calcium- and zirconium-codoped wurtzite GaN, with 8.33% and 8.33% of cation sites occupied, respectively, (0001) epitaxial film, -2% biaxial strain, alloy modeled by one Ga40Ca4Zr4N48 SQS, polarization reversal of 48 formula units along the lowest path found without constraints; GGA-PBEsol (remark: not checked against measurements); ferroelectric switching barrier 96.0 meV per formula unit
Si-Si bond of the SiGe cluster model SiF3-Si(SiH3)(GeH3)2 undergoing oxidation by HO2⁻ in aqueous solution, 3 extra explicit H2O, [etchant] = 1 M, multistep oxidation pathway; ωB97M-V/SMD//B3LYP-D4 (remark: this method missed its lab check); E_elec(RC) rel. to isolated reactants -34.2 kJ mol⁻¹; electronic energy change on forming the intermediate adduct from the isolated reactants -125.2 kJ mol⁻¹; relative electronic energy of TS2 (Si-O forming, Si-Si breaking, O-O breaking, H transfer) vs. separated reactants -81.4 kJ mol⁻¹; product complex (PC) electronic energy relative to infinitely separated reactants -650.4 kJ mol⁻¹